Computed values

compound, symmetry, method, net magnetic moment μ [Bohr magnetons per atom]
K2ThO3, P63/mcm, r2SCAN, 0.00